compound	symmetry	case	method	remark	highest optical phonon frequency at Γ [cm⁻¹]
PdAgO2	Pmmm	+1% biaxial strain in the (001) plane	BEEF-vdW	without LO-TO splitting	502
BaScSiF	P4/nmm	-	PET-MAD-S 1.6 (machine-learned potential)	without LO-TO splitting	304